Simulation summary

Within r2SCAN, Sr₂NiCu₃Ge₄ in P4̄m2, No. 115 is found to have an average Bader charge of Sr of 1.37 e, an average Bader charge of Ni of -0.28 e, an average Bader charge of Cu of -0.26 e and an average Bader charge of Ge of -0.42 e.

BaInCrF₆ in P3m1, No. 156 was studied in r2SCAN+U, where its electron DOS mass mde equals 6.3 m_e, its effective conduction band density of states (300 K) equals 3.9e+20 cm⁻³, its energy of the next same-spin conduction band above the lowest conduction band equals 0.08 eV, its absolute energy difference between the majority- and minority-spin conduction band edges equals 0.83 eV, its effective mass (holes) equals 2.5 m_e and its hole DOS effective mass equals 2.6 m_e.

Ce3MnGaS7 in P63 was studied in r2SCAN, where its electron DOS mass mde equals 37 m_e, its effective conduction band density of states (300 K) equals 5.6e+21 cm⁻³, its energy of the next same-spin conduction band above the lowest conduction band equals 0.00 eV, its hole DOS effective mass equals 32 m_e, its effective DOS Nv (T = 300 K) equals 4.6e+21 cm⁻³ and its ΔE to next VB (same spin) equals 0.00 eV.

NiRh₂Ga₃ in P4/mmm, No. 123 was studied in r2SCAN, where its Ni–Ga nearest-neighbor distance equals 2.51 Å and its Rh–Ga nearest-neighbor distance equals 2.60 Å.

Hg₃OsF₆ in C2/m, No. 12 was studied in r2SCAN+rVV10, where its plasma frequency equals 5.58 eV, its vF,rms equals 15.4 ×10⁵ m/s, its resistivity–mean free path product (ρλ) equals 24.4 ×10⁻¹⁶ Ω m², its max. plasma freq. equals 6.88 eV and its resistivity–mean free path product along the best axis equals 16.0 ×10⁻¹⁶ Ω m².

C₁₂H₁₁NO₇ in P1̄, No. 2 was studied in r2SCAN+rVV10 shifted to the HSE06 gap, where its optical absorption edge at 1 μm⁻¹ (direct transitions only) equals 3.64 eV, its calculated absorption onset energy minus bandgap equals 0.04 eV, its optical absorption edge at 10 μm⁻¹ (direct transitions only) equals 3.86 eV, its coefficient of direct absorption for 589 nm light equals 0.00 per μm and its ideal solar conversion efficiency of a 0.5 micron thick PV cell without phonon-assisted absorption equals 0.7 %.

Ca2Co in I4/mmm was studied in r2SCAN, where its Re εr at 633 nm wavelength equals -3.8 and its imaginary part of the relative permittivity at 633 nm equals 14.

Within r2SCAN, Hf₂CoCu in Fm3̄m, No. 225 is found to have an interband imaginary permittivity ε″ at 3 eV of 12 and an interband imaginary permittivity ε″ at 5 eV of 11.